As1 Cr1 Mn1 O6 (No. 102) was studied in r²SCAN+U, where its nearest neighbours (As–O) equals 1.83 Å, its nearest neighbours (Mn–O) equals 1.88 Å and its nearest neighbours (Cr–O) equals 1.94 Å. Within r²SCAN, Ti7Sn3O20 (Cmmm) is found to have a nearest neighbours (Ti–O) of 1.95 Å and a nearest neighbours (Sn–O) of 2.05 Å. N11 Si6 Y3 (No. 100) was studied in r²SCAN, where its nearest neighbours (Si–N) equals 1.67 Å and its nearest neighbours (Y–N) equals 2.34 Å. Within r²SCAN, Ba1 F5 I1 Pb2 (No. 129) is found to have a nearest neighbours (Pb–F) of 2.29 Å, a nearest neighbours (Ba–F) of 2.78 Å and a nearest neighbours (Pb–I) of 3.61 Å. Within r²SCAN, Y2CuB4O10 (P21/c) is found to have a nearest neighbours (B–O) of 1.41 Å, a nearest neighbours (Cu–O) of 1.93 Å and a nearest neighbours (Y–O) of 2.21 Å. Cl1 Eu1 F1 (No. 129) was studied in r²SCAN, where its nearest neighbours (Eu–F) equals 2.50 Å and its nearest neighbours (Eu–Cl) equals 3.07 Å. Ba4 F14 Zn3 (No. 189) was studied in r²SCAN, where its nearest neighbours (Zn–F) equals 1.95 Å and its nearest neighbours (Ba–F) equals 2.60 Å. Within r²SCAN+U, VMoO5 (Cm) is found to have a nearest neighbours (V–O) of 1.62 Å and a nearest neighbours (Mo–O) of 1.74 Å.